Computed values

Zr2PI2 in P-3m1 / r2SCAN+rVV10 / average Bader volume per Zr atom 14.8 Å³ / average Bader volume per P atom 23.8 Å³ / average Bader volume per I atom 39.9 Å³